First-principles data

W(110)-(2×1)-O surface (0.5 ML, threefold hollow sites), reaction SiMe3(NMe2) → SiMe3* + NMe2* (dissociative adsorption), in-plane supercell area 1.13 nm² | r2SCAN+rVV10 | Bader charge of the reacting W atom at the transition state: 0.67 e | Bader charge of the reacting O atom at the transition state: -1.35 e | Bader charge of the reacting Si atom at the transition state: 2.94 e | Bader charge of the reacting N atom at the transition state: -1.23 e